DFT (PBEsol) predicts that the (10-11) surface of Ca5Pb3 (P63/mcm) (7.8 Å film) has a near-Fermi-level density of states (DOS, window half-width ≈ 0.2 eV) of 0.715 states/eV per atom.
r2SCAN meta-GGA predicts that Mo3Ta4 (11-20) (R3m) (9.1-Å-thick slab) has a near-Fermi-level density of states (DOS, window half-width ≈ 0.2 eV) of 0.830 states/eV per atom.
vdW-DF2 predicts that Cu2RuY4Zn (R-3m) has a near-Fermi-level density of states (DOS, window half-width ≈ 0.2 eV) of 0.692 states/eV per atom.
r2SCAN meta-GGA predicts that Cu5Pt (001) (P2/m) (18.7-Å-thick slab) has a near-Fermi-level density of states (DOS, window half-width ≈ 0.2 eV) of 0.335 states/eV per atom.
r2SCAN+SOC predicts that CuGeSc (10-10) (P-62m) (22.3-Å-thick slab) has a near-Fermi-level density of states (DOS, window half-width ≈ 0.2 eV) of 0.214 states/eV per atom.
vdW-DF3-opt1 predicts that C3Ti2Zr2 (C2/m) has a near-Fermi-level density of states (DOS, window half-width ≈ 0.2 eV) of 0.448 states/eV per atom.
r2SCAN meta-GGA gives F6HHgLi2 (100) (C2/m) (8.4-Å-thick slab) a near-Fermi-level density of states (DOS, window half-width ≈ 0.2 eV) of 0.366 states/eV per atom.
HSE06 hybrid DFT gives vanadium monosulfide (VS) (P-6m2) a near-Fermi-level density of states (DOS, window half-width ≈ 0.2 eV) of 0.549 states/eV per atom and an average electron speed at the Fermi level of 4.588 10⁵ m/s.
r2SCAN meta-GGA predicts that the (010) surface plane of plutonium (Pu) (Fddd) (12.4-Å-thick slab) has a near-Fermi-level density of states (DOS, window half-width ≈ 0.2 eV) of 2.349 states/eV per atom.
r2SCAN+SOC gives the (110) surface of Ga2GeBi (I-42d) (8.5 Å film) a near-Fermi-level density of states (DOS, window half-width ≈ 0.2 eV) of 0.121 states/eV per atom.
r2SCAN+SOC predicts that CuRh2W (100) (I4/mmm) (3.9-Å-thick slab) has a near-Fermi-level density of states (DOS, window half-width ≈ 0.2 eV) of 1.116 states/eV per atom.
optB86b-vdW predicts that full-Heusler HfPd2Sn has a near-Fermi-level density of states (DOS, window half-width ≈ 0.2 eV) of 0.408 states/eV per atom and an average electron speed at the Fermi level of 5.301 10⁵ m/s.
r2SCAN meta-GGA gives the (010) surface of Zr2VN3 (Immm) (8.9 Å film) a near-Fermi-level density of states (DOS, window half-width ≈ 0.2 eV) of 0.364 states/eV per atom, a spin polarization P close to the Fermi level of 6.49 % and a maximum site-projected spin moment of 1.945 Bohr magnetons.
r2SCAN+D4 predicts that B2CLu (100) (Pbam) (13.3-Å-thick slab) has a near-Fermi-level density of states (DOS, window half-width ≈ 0.2 eV) of 0.181 states/eV per atom.
HISS predicts that CuPd8 (I4/mmm) has a near-Fermi-level density of states (DOS, window half-width ≈ 0.2 eV) of 0.873 states/eV per atom.
HSE06 hybrid DFT predicts that Ru4Ni (Immm) has a near-Fermi-level density of states (DOS, window half-width ≈ 0.2 eV) of 0.664 states/eV per atom.
HSE06 hybrid DFT predicts that Ag3Al2Zn3 (010) (C2/m) (11.4-Å-thick slab) has a near-Fermi-level density of states (DOS, window half-width ≈ 0.2 eV) of 0.283 states/eV per atom.
r2SCAN meta-GGA gives AgAuBaMg2 (100) (I4mm) (8.9-Å-thick slab) a near-Fermi-level density of states (DOS, window half-width ≈ 0.2 eV) of 0.570 states/eV per atom.
DFT (PBEsol) gives Ba6InMg2 (010) (Fmmm) (14.9-Å-thick slab) a near-Fermi-level density of states (DOS, window half-width ≈ 0.2 eV) of 1.039 states/eV per atom.
vdW-DF2 gives TiNb2Si2 (P4/mbm) a near-Fermi-level density of states (DOS, window half-width ≈ 0.2 eV) of 0.302 states/eV per atom.
DFT (PBEsol) predicts that Ga2LaSc (Fm-3m) has a near-Fermi-level density of states (DOS, window half-width ≈ 0.2 eV) of 0.520 states/eV per atom, an average electron speed at the Fermi level of 4.369 10⁵ m/s, an isotropic shear modulus μ (Hill approximation) of 39.81 GPa, a polycrystalline Young's modulus (Hill) of 100.3 GPa, an elastic stiffness c11 of 95.96 GPa and an elastic stiffness c12 of 56.52 GPa.
r2SCAN meta-GGA predicts that Ag8In2Sn (100) (C2/m) (14.3-Å-thick slab) (remark: doubtful) has a near-Fermi-level density of states (DOS, window half-width ≈ 0.2 eV) of 0.333 states/eV per atom.
r2SCAN meta-GGA gives Ge2Hf2Ni (010) (C2/m) (3.9-Å-thick slab) a near-Fermi-level density of states (DOS, window half-width ≈ 0.2 eV) of 0.622 states/eV per atom.
optB88-vdW predicts that BaIn6Ir4 (001) (I-42m) (9.9-Å-thick slab) has a near-Fermi-level density of states (DOS, window half-width ≈ 0.2 eV) of 0.670 states/eV per atom.